Formula; System; Theory; Remark; Imaginary vibrational frequency of O in the fixed host (lowest of three modes) [cm⁻¹]; Vibrational frequency of O in the fixed host (middle of three modes) [cm⁻¹]; Vibrational frequency of O in the fixed host (highest of three modes) [cm⁻¹]
added oxygen atom in amorphous Ta4N5; in one cell, at the highest saddle of the easiest endless path, with nearby atoms Ta 1.99, Ta 2.04, Ta 2.18, Ta 2.34 Å away; r2SCAN; a learned potential made the glass; 200; 488; 728
an extra O atom in amorphous W36Si14N50; in one cell, at the highest saddle of the easiest endless path, with nearby atoms Si 1.64, Si 1.66, N 2.16 Å away; r2SCAN; a learned potential made the glass; 181; 502; 965